- Mg2LiTlSe4 [Cm, monoclinic]: MACE-MPA-0 (machine-learned potential) atomic volume 28 Å^3/atom